{"formula": "MgAg4Ga4", "sg": "No. 12", "xc": "DFT (r2SCAN)", "n(Ag 4d) per atom summed over filled states": 9.8, "silver 4d band centre (filled states only, Fermi level at zero) [eV]": -5.36, "n(Ga 4s) per atom summed over filled states": 1.3, "gallium 4s band centre (filled states only, Fermi level at zero) [eV]": -6.42, "n(Ga 4p) per atom summed over filled states": 2.4, "gallium 4p band centre (filled states only, Fermi level at zero) [eV]": -3.63}
{"formula": "Gd5YN6", "sg": "No. 12", "case": "155Gd Mössbauer effect", "xc": "DFT (r2SCAN)", "site-averaged isomer shift δIS (rel. to SmPd3 source) [mm/s]": 0.42}
{"formula": "UW4C4", "sg": "No. 83", "xc": "DFT (r2SCAN)", "N(EF) [per eV per atom]": 0.47}
{"formula": "Cr2Mn4Zn3C3", "sg": "No. 15", "xc": "DFT (r2SCAN)", "mean atomic volume [Å3/atom]": 11}
{"formula": "LiMnIO6", "sg": "P312", "xc": "DFT (r2SCAN)", "⟨V_Bader⟩(Li) [Å3]": 3.6, "⟨V_Bader⟩(Mn) [Å3]": 6.7, "⟨V_Bader⟩(I) [Å3]": 8.5, "⟨V_Bader⟩(O) [Å3]": 13.6}
{"formula": "Ba8AgN2", "sg": "No. 12", "xc": "r2SCAN+rVV10", "logarithmic derivative of the magnetic moment with respect to volume": -0.23, "modulus of hydrostatic compression [GPa]": 7.2}
{"formula": "Li2MnRuO6", "sg": "C2", "xc": "r2SCAN+U", "m*_DOS (electrons) [m_0]": 9.0, "Nc at room temperature [cm⁻³]": 6.8e+20, "energy distance to the next-lowest conduction band with the same spin orientation [eV]": 0.52, "effective mass of holes [m_0]": 2.8, "hole density-of-states effective mass [m_0]": 5.7, "effective density of states at the valence band edge at room temperature [cm⁻³]": 3.4e+20}
{"formula": "YTa2CrC4", "sg": "No. 63", "xc": "DFT (r2SCAN)", "N_4d(EF) of Y in states/(eV·Y atom)": 0.16, "N_5d(EF) of Ta in states/(eV·Ta atom)": 0.33, "N_3d(EF) of Cr in states/(eV·Cr atom)": 0.57, "N_2p(EF) of C in states/(eV·C atom)": 0.13}